Within PBE, Sr2ZrRuO6 (space group P4/mmm) is found to have a unit-cell edge length a of 4.083 angstrom, a unit cell dimension c of 8.132 angstrom, a calculated density of 5.679 g cm⁻³, an avg. NN distance rNN of 2.176 angstrom, a shortest Zr–neighbor distance in the first coordination shell of 2.041 angstrom and a maximum distance from Zr to its first-shell neighbors of 2.092 angstrom.
PbSnSSe (space group R3m) (+1.6% biaxial strain in the (0001) plane) was studied in PBEsol, where its unit-cell edge length a equals 4.254 angstrom, its unit cell dimension c equals 20.15 angstrom, its calculated density equals 6.891 g cm⁻³, its avg. NN distance rNN equals 2.941 angstrom, its shortest Se–neighbor distance in the first coordination shell equals 2.985 angstrom and its maximum distance from Se to its first-shell neighbors equals 3.048 angstrom.
CuNi (space group P6̄m2, no. 187) (at 7.5 GPa) was studied in PBE, where its unit-cell edge length a equals 2.478 angstrom, its unit cell dimension c equals 4.115 angstrom, its calculated density equals 9.273 g cm⁻³, its avg. NN distance rNN equals 2.478 angstrom, its shortest Ni–neighbor distance in the first coordination shell equals 2.478 angstrom and its maximum distance from Ni to its first-shell neighbors equals 2.506 angstrom.
Within r2SCAN, ordered Cd₀.₅Zn₀.₅Te (space group P3m1, no. 156) (+1% biaxial strain in the (0001) plane) is found to have a unit-cell edge length a of 4.504 angstrom, a unit cell dimension c of 7.349 angstrom, a calculated density of 5.569 g cm⁻³, an avg. NN distance rNN of 2.709 angstrom, a shortest Te–neighbor distance in the first coordination shell of 2.653 angstrom and a maximum distance from Te to its first-shell neighbors of 2.832 angstrom.